Ca2CeO4 (Pbam) was studied in r²SCAN, where its volume per atom equals 14.5 Å³/atom.
Within HSEsol, Al2SbAs (P-4m2) is found to have a volume per atom of 25.5 Å³/atom.
lithiated spinel LiTiO₂ was studied in r²SCAN, where its volume per atom equals 9.0 Å³/atom.
Within r²SCAN+rVV10, ordered NaAlTe₁.₅S₀.₅ (C2) is found to have a volume per atom of 29.7 Å³/atom.
MgCdZn2Se4 (I-42m) was studied in r²SCAN, where its volume per atom equals 25.1 Å³/atom.
Within r²SCAN, BaLa₂O₂ (I4/mmm) is found to have a volume per atom of 34.3 Å³/atom.
YIrSi (Pnma) was studied in r²SCAN, where its volume per atom equals 17.9 Å³/atom.
Within r²SCAN+rVV10, Th5As4Te (R-3m) is found to have a volume per atom of 27.8 Å³/atom.
BiFe(BO3)2 (R-3) was studied in r²SCAN+U, where its volume per atom equals 10.8 Å³/atom.
Within r²SCAN, V₃GeC₂ (P6₃/mmc) is found to have a volume per atom of 10.8 Å³/atom.
Within r²SCAN+U, Ni5O6 (C2/m) is found to have a volume per atom of 9.6 Å³/atom.
MnAuSn (F-43m) was studied in r²SCAN, where its volume per atom equals 21.3 Å³/atom.